Computed values

R3m phase of InGaZnO4 with tantalum impurities occupying 6.25% of the indium lattice sites (7.7×10²⁰ per cm³), crystalline, Ga and Zn in distinct layers, ordered neutral dopants, lattice constants fixed at pristine r2SCAN values, SOC neglected / r2SCAN (remark: not checked against measurements) / mean energy of the lowest Ta d level in the conduction band (above the valence band edge): 3.38 eV / bottom of the lowest Ta d level in the conduction band (above the valence band edge): 3.24 eV / top of the lowest Ta d level in the conduction band (above the valence band edge): 3.42 eV / filling of the lowest Ta d level in the conduction band: 0.0 % / share on Ta of the lowest Ta d level in the conduction band: 55 %